DFT results

Compound; Space group; System; Theory; Remark; Energy of formation [eV]; measured
rock-salt tantalum monocarbide; Fm-3m; neutral carbon vacancy, 32-atom supercell, Ta-rich conditions; r²SCAN; doubtful; -0.61; -
SiO2; Pna21; neutral O vacancy (site 1 of 2), 24-atom cell, O-rich; PBE+D3(BJ); -; 4.79; -
MgCu2; Fd-3m; neutral Cu vacancy, 24-atom cell, Mg-rich; GGA-PBE; -; 0.88; -
L12 MnNi3; Pm-3m; neutral carbon interstitial defect, 32-atom supercell, Ni-rich conditions; GGA-PBE; -; 0.28; -
bcc tungsten; -; neutral tungsten self-interstitial, 32-atom supercell, referenced to the pure elements; rSCAN; doubtful: it includes the strain energy of another functional's geometry; 12.65; -
gray antimony (Sb); -; neutral vacancy, 32-atom supercell, referenced to the pure elements; GGA-PBE; doubtful: it includes the strain energy of another functional's geometry; 1.11; Sb (rhombohedral, R-3m): vacancy formation energy 1.4 eV
TiPdSi2; Pmn21; neutral antisite titanium on the silicon sublattice (next to 4 Pd, 4 Si and 3 Ti), 32-atom supercell, referenced to the pure elements; PET-OMAD-S (machine-learned potential); -; -0.27; -
Ti2W3CN4; P3m1; neutral titanium vacancy (site 1 of 2), 40-atom supercell, referenced to the pure elements; GGA-PBEsol; -; 3.02; -